formula; functional; remark; mixing enthalpy (reference states: Pt and Ni, both in space group Fm3̄m) [meV/atom]
CuAu-type PtNi; r2SCAN+rVV10; doubtful: the cell and its end members may not have kept one structure; -126.4
L12 Pt₃Ni; r2SCAN+rVV10; doubtful; -79.03